DFT results

crystal & symmetry & theory & energy offset between the first and second valence bands [eV] \\
\hline
Nb$_{3}$O$_{7}$F & Cmmm & DFT (r2SCAN) & 0.00 \\
BiTaO4 & I41/a & DFT (r2SCAN) & 0.00 \\
TlNa$_{2}$Br$_{5}$ & Cmcm & r²SCAN+rVV10 & 0.36 \\
C$_{10}$H$_{13}$ClN$_{3}$O$_{3}$P & P-1 & r²SCAN+rVV10 & 0.06 \\